DFT results

When a defect pair of a tantalum-on-zirconium substitution and the hydrogen interstitial (Ta_Zr–Hᵢ) in monoclinic O₂Zr (No. 14) (energetically preferred configuration in each charge state) is calculated with r²SCAN (remark: the pair may not be bound; not checked against measurements), the ε(2+/0) − Ev is 2.95 eV, the ∂(ε(+2/0) − E_VBM)/∂P is 6 meV/GPa and the shift per unit pressure of the (+2/0) trap depth measured from the conduction band edge, EC − ET is -6 meV/GPa.